DFT results

According to rev-vdW-DF2, the reaction Al(C2H5)I* → Al(C2H5)* + I* on Al-terminated γ-TiAl(110) has a TS Al···I distance (bond cleavage) of 3.31 Å, a ν_imag of the transition state (magnitude, slab frozen) of 22 cm^-1, a net atomic Bader charges summed over the adsorbate in the transition state of -0.68 e and a ZPE correction to the forward barrier of 0.00 eV.